First-principles data

compound & space group & functional & result \\
\hline
La$_{2}$Pt$_{3}$CuP$_{4}$ & P$\bar{4}$m2 & r²SCAN & reflectivity at 450 nm 45 %; reflectivity at 550 nm 40 %; reflectivity at 633 nm 41 %; reflectivity at 650 nm 41 % \\
CaLaZn & I4mm & r²SCAN & bulk elastic modulus 30 GPa \\
HfZr$_{2}$Rh & Cmcm & r²SCAN & elastic modulus c$_{44}$ 37.0 GPa; elastic modulus c$_{55}$ 52.7 GPa; elastic modulus c$_{66}$ 44.5 GPa \\
SrGaIrO$_{5}$ & C2/c & r²SCAN & zz component of the Sr electric-field-gradient tensor in its principal axis system 11.4 ×10²¹ V/m²; η$_{Q}$(Sr) 0.01; magnitude of the Sr quadrupole coupling constant 83.8 MHz; highest-frequency Sr NQR line 14.0 MHz; zz component of the Ga electric-field-gradient tensor in its principal axis system 4.78 ×10²¹ V/m²; η$_{Q}$(Ga) 0.48 \\
Pd9Au2Bi4 & P-3m1 & r²SCAN & Fermi-level density of states g(E$_{F}$) in the presence of SOC 0.32 per eV per atom \\
BaGdCl$_{5}$ & C2/c & r²SCAN+rVV10 & bulk modulus divided by modulus of rigidity 2.43; speed of longitudinal sound waves 3.98 km/s; shear-wave speed c$_{s}$ 2.05 km/s; mean sound velocity v$_{m}$ 2.30 km/s; T$_{D}$ 232 K; minimum lattice contribution to the thermal conductivity 0.52 W m-1 K-1 \\
Cu2AsSe3 & Fdd2 & r²SCAN & avg. Bader vol. (Cu) 15.0 Å3; avg. Bader vol. (As) 22.1 Å3; avg. Bader vol. (Se) 27.2 Å3 \\
SrCa$_{7}$Mn$_{6}$Ti$_{2}$O$_{23}$ & P1 & r²SCAN+U & bulk elastic modulus 169 GPa \\
CoPdAs & P4/nmm & r²SCAN & number of 3d electrons per cobalt atom in filled states 8.0; Co 3d-band center vs. E$_{F}$ (occupied states) -1.99 eV; number of 4d electrons per palladium atom in filled states 9.2; Pd 4d-band center vs. E$_{F}$ (occupied states) -3.32 eV; number of 4s electrons per arsenic atom in filled states 1.6; As 4s-band center vs. E$_{F}$ (occupied states) -12.65 eV \\
Fe5Ge2 & C2/m & r²SCAN & ħω_p 5.08 eV; rms Fermi velocity ⟨v_F²⟩^(1/2) 4.80 ×10⁵ m/s; resistivity–mean free path product (ρλ) 11.5 ×10⁻¹⁶ Ω m²; smallest principal plasma frequency 4.71 eV; plasma frequency along the direction where it is highest 5.40 eV; ρλ along the most favorable axis 9.83 ×10⁻¹⁶ Ω m² \\
VRh$_{4}$Pt & Cmmm & r²SCAN & CIE L* 90; CIELAB red-green coordinate a* 1; color parameter b* 1; chroma C* 1 \\
Y$_{4}$CO$_{3}$ & P2/c & r²SCAN & avg. Bader vol. (Y) 13.9 Å3; avg. Bader vol. (C) 18.3 Å3; avg. Bader vol. (O) 14.0 Å3 \\